DFT results

We ran DFT (r2SCAN) on Ti2MnPt9 [P4/mmm] and found that its resistivity times mean free path along worst axis is 19.4 ×10⁻¹⁶ Ω m².

When Rb2K2Hg2O [C2/m] is calculated with DFT (r2SCAN), the resistivity times mean free path along worst axis is 231 ×10⁻¹⁶ Ω m².

When V$_{3}$Al [P2$_{1}$/m, monoclinic] is calculated with DFT (r2SCAN), the resistivity times mean free path along worst axis is 31.7 ×10⁻¹⁶ Ω m².

When Ca$_{4}$RhAu [P4/mmm, tetragonal] is calculated with DFT (r2SCAN), the resistivity times mean free path along worst axis is 38.1 ×10⁻¹⁶ Ω m².

When LaPt$_{2}$Ga [Pnma, orthorhombic] is calculated with DFT (r2SCAN), the resistivity times mean free path along worst axis is 24.0 ×10⁻¹⁶ Ω m².

We ran DFT (r2SCAN) on La4IrPt [C2/c] and found that its resistivity times mean free path along worst axis is 28.4 ×10⁻¹⁶ Ω m².

When V4Ga3 [I4/mmm] is calculated with DFT (r2SCAN), the resistivity times mean free path along worst axis is 311 ×10⁻¹⁶ Ω m².

We ran DFT (r2SCAN) on La$_{3}$Ga$_{3}$Ge$_{2}$ [Cmcm, orthorhombic] and found that its resistivity times mean free path along worst axis is 31.4 ×10⁻¹⁶ Ω m².